Calculated properties

aluminum thiophosphate (I222) was studied in r2SCAN+rVV10 shifted to the HSE06 gap, where its refractive index n along [100] at λ = 589 nm equals 2.27, its index of refraction along b at a wavelength of 589 nm equals 2.08 and its refractive index n in the crystallographic c direction at λ = 589 nm equals 2.10.
Within r2SCAN+rVV10 shifted to the HSE06 gap, Rb3Sc2UTe6 (C2/m) is found to have a refractive index at 589 nm normal to the ab plane of 2.48, a refractive index n along [100] at λ = 589 nm of 2.70 and an index of refraction along b at a wavelength of 589 nm of 2.71.
Zn2AsAt (I-42d) was studied in r2SCAN shifted to the HSE06 gap + SOC, where its refractive index perpendicular to the c axis at 589 nm equals 3.18 and its refractive index n in the crystallographic c direction at λ = 589 nm equals 3.16.
Sr2YPuO6 (P21/c) was studied in r2SCAN shifted to the HSE06 gap, where its 589 nm refractive index for polarization 51° off the c-axis equals 2.00, its index of refraction along b at a wavelength of 589 nm equals 2.01 and its principal refractive index at 589 nm (16° from a) equals 2.01.